Cd2GeO6Sn (R3) / PBE / V/N: 12.9 Å3/atom
ordered Si1.5Sn0.5C (P3m1), +2.4% biaxial strain in the (0001) plane / PET-OMat-S (machine-learned potential) / elastic strain energy: 11.19 meV/atom / mean in-plane stress σ_∥ (positive = tensile): 4.560 GPa
hafnium(IV) sulfide (P-3m1), on the lattice of HfSe2 / rSCAN / calculated smallest direct gap: 2.261 eV
Si4TiW2Zr (Pmm2), at 16 GPa / r²SCAN / lattice parameter along the a axis: 3.100 Å / b: 7.789 Å / length of lattice vector c: 4.751 Å / density: 8.960 g/cc / mean NN distance: 2.542 Å / smallest first-neighbour distance of silicon: 2.510 Å
Al10TaTi (P312) / PET-OMat-S (machine-learned potential) / lowest optical phonon frequency at Γ (imaginary shown as negative): 124.2 cm⁻¹
Hf2O8TiZr (Cm), -1% biaxial strain in the (010) plane / PBE / effective mass of electrons: 1.00 m_0
MoN2V (P-3m1), P-3m1 order with 12% unlike pairs / PBE (remark: doubtful: it includes the strain energy of another functional's geometry) / ΔH_f: -0.77 eV per atom
Ba2NbO6Zr (P4/mmm) / PBEsol / V/N: 14.1 Å3/atom